Computed values

| Formula | System | Theory | Remark | e²qQ/h of ⁴⁷Ti [MHz] | Asymmetry parameter η |
|---|---|---|---|---|---|
| rutile titanium dioxide | substitutional Rh on the Ti site (Rh_Ti), charge +2, spin 3/2, about C2 symmetry, nucleus: Ti with 6 O at 1.80 to 2.19 Å, 3.07 Å from the atom with the most spin, mean of 2 alike | hybrid DFT (HSE06) | not checked against measurements; the ground state is unsure | 21.7 | 0.54 |